bimolecular oxidative-addition reaction between RuCl2(CO)2(g) and N2H4(g) producing Ru(NH2)2Cl2(CO)2(g) / ωB97X-D3(BJ) (remark: spin-contaminated) / transition-state entropy at 298 K and 1 bar (relative to the separated reactants, singlet path, step 2 of 2) -175.2 J/(mol K) / zero-point contribution to the transition-state enthalpy (relative to the separated reactants, singlet path, step 2 of 2) -4.4 kJ/mol
Cl-terminated Si(100)-(2×1) (one Cl per dimer atom), one impact of a neutral 50 eV Ar atom, incident at 55° from the normal, on a line that passes 0.91 Å from Cl 1.9 Å above the top and 1.65 Å from Si 1.2 Å below the top, slab at 0 K / PBEsol molecular dynamics (remark: not checked against measurements; one trajectory, not a mean) / greatest depth of the Ar (below the host's highest atom, negative above it) 0.66 Å / greatest recoil energy of any of the slab's atoms 18.04 eV
the aqueous cleavage of the Si-Si bond of SiH(SiH3)F-SiH3 (a cluster model of silicon) by OH⁻ with N(CH3)4⁺, 3 further explicit waters, etchant at 1 mol/L, its parts already together, associative path / ωB97M-V/SMD//B3LYP-D4 (remark: this method missed its lab check; no saddle was found, so a constrained structure stands in for it; in ωB97M-V/SMD it lies below a neighboring minimum, so is no barrier from that side) / Gibbs energy of the first transition state relative to the separated reactants (Si-O forms and H transfer, 25 °C) 26.3 kJ/mol
3C-carborundum, Na(C) center, charge +2, 1 unpaired electron, Na relaxed off the site, no free-carrier scattering, 1e20 defects/cm³ / HSE06 (partly with r²SCAN force constants) + T-matrix and Boltzmann transport (remark: the same calculation in r2SCAN missed its lab check on dopants that give free carriers; leaves out scattering by the defect's spin or reorientation; from a small supercell, whose images affect the defect strongly; rough, as an atom is too loosely held to be harmonic) / mean phonon-defect scattering rate from the mass change alone (2 THz) 0.010 ns⁻¹ / mean phonon-defect scattering rate from the mass change alone (3 THz) 0.055 ns⁻¹ / mean phonon-defect scattering rate from the mass change alone (4 THz) 0.19 ns⁻¹ / mean phonon-defect scattering rate from the mass change alone (6 THz) 1.3 ns⁻¹ / mean phonon-defect scattering rate from the mass change alone (8 THz) 6.9 ns⁻¹ / mean phonon-defect scattering rate from the mass change alone (12 THz) 6.3 ns⁻¹
α-AlF3(11-20) slab, ligand transfer F* + AlCl(CH3)2 → CH3* + AlFCl(CH3), which hands CH3 to a top Al atom (originally bonded to 5 F), 1.39 nm² cell / r²SCAN+rVV10 / length of the new C-Al bond in the product 1.93 Å
ordered Mg0.5Zn0.5O (space group Pmc21), Rh(Mg) center, an ordered alloy / DD-RSH-CAM / distance from the Rh atom to its nearest neighbour, O (charge +3) 1.78 Å / displacement of the Rh atom from the lattice site (charge +3) 0.33 Å / distance from the Rh atom to its nearest neighbour, O (charge +2) 1.87 Å / displacement of the Rh atom from the lattice site (charge +2) 0.32 Å / distance from the Rh atom to its nearest neighbour, O (charge +1) 1.99 Å / displacement of the Rh atom from the lattice site (charge +1) 0.06 Å
adsorbate-free Ir(111), C atom (in C5H4; bonded to H and 2 C, and to Ir of the surface; C-C 1.48 to 1.49 Å, C-surface Ir 2.08 Å; one of 2 alike) of the adsorbed product of the step C5H5* → C5H4* + H* (earlier: Cp is adsorbed alone), coverage 0.98 per nm² / r²SCAN ΔSCF on r²SCAN+rVV10 geometries (remark: not checked against measurements; the product may have lower forms) / core-level C 1s binding-energy shift (relative to C bonded to H and 2 C in gaseous CpH, C-C 1.35 to 1.46 Å, after adding the adsorbate-free surface's work function) -0.93 eV / initial-state part of the C 1s shift (relative to C bonded to H and 2 C in gaseous CpH, C-C 1.35 to 1.46 Å, after adding the adsorbate-free surface's work function) 2.18 eV / final-state (screening) part of the C 1s shift (relative to C bonded to H and 2 C in gaseous CpH, C-C 1.35 to 1.46 Å, after adding the adsorbate-free surface's work function) -3.11 eV
acid hydrolysis of the Sc–O bond in the Sc2O3 cluster model Sc(OH)2(H2O)-OSc(OH)2(H2O) by aqueous H3O⁺, 3 further explicit waters, etchant at 1 mol/L, hydrolysis / ωB97M-V/SMD//B3LYP-D4 (remark: this method missed its lab check; includes the metal's uptake of water; the metal may hold too few waters; forms with a further bridge, which can be much lower, were left out) / Gibbs energy of the reactant complex relative to the separated reactants (25 °C) -131.9 kJ/mol / Gibbs energy of the transition state relative to the separated reactants (Sc-O breaks, 25 °C) -82.0 kJ/mol / Gibbs energy of the product complex relative to the separated reactants (25 °C) -94.8 kJ/mol